Simulation summary

- Cl4 Zr1 (P2/c): GW (G0W0 from PBE) computed VBM–CBM gap 5.92 eV
- As1 Cu1 Zn1 (F-43m), +2% biaxial (001) strain at constant perpendicular cell length: PBE computed VBM–CBM gap 0.00 eV
- Li1 Nb1 O3 (P4/mbm): LDA computed VBM–CBM gap 1.63 eV [expt.: Li1 Nb1 O3 (trigonal, R3c): band gap = 4.2 eV (single crystal)]
- ordered CdS0.75Se0.25 (P3m1): HSE06@PBE computed VBM–CBM gap 1.55 eV